Computed values

optB88-vdW predicts that LaBiAl2O6 [I-42m] has a calculated band gap of 2.5 eV.

GGA-PBE predicts that a two-dimensional crystal of Ge2PBr (uniaxial strain of +1.2% parallel to the shortest primitive vector) has a hole mass (harmonic mean over directions) of 0.390 m_e, an energy relative to the unstrained cell of 0.873 meV/atom and a uniaxial stress, positive in tension of 1.088 N/m.